crystal, system, theory, remark, "transition-state level on the energy profile, with the gas-phase reactant as zero [eV]"
the reaction Ru(cymene)(chd)* → Ru(cymene)* + chd* on Ru(10-15) precovered with 5.9 CO per nm², "1.69 nm² cell, chd: 1,3-cyclohexadiene, cymene: p-cymene", rev-vdW-DF2, this method missed its lab check on clean surfaces' barriers; any barrier to entering the layer is left out, -3.76